Computed values

SrGaB2O6 (R-3) (+0.5% biaxial strain in the (0001) plane) was studied in PET-OMat-S (machine-learned potential), where its strain energy per atom equals 0.410 meV atom⁻¹ and its average in-plane normal stress (+ tensile, − compressive) equals 1.110 GPa.
Within r²SCAN0, YTiBr2Cl4 (P1, No. 1) is found to have a calculated band gap of 3.97 eV.
Within HSE, In2Si2S3O3 (P1, No. 1) (uniaxial strain ε = -2% along [001]) is found to have a calculated minimum direct band gap of 2.842 eV, a strain energy per atom of 2.065 meV atom⁻¹ and a uniaxial stress (+ tensile, − compressive) of -1.969 GPa.
V10InGa (C2/m) was studied in r²SCAN, where its average bond length from In to its 14 closest atoms equals 2.848 angstrom and its average bond length from Ga to its 14 closest atoms equals 2.829 angstrom.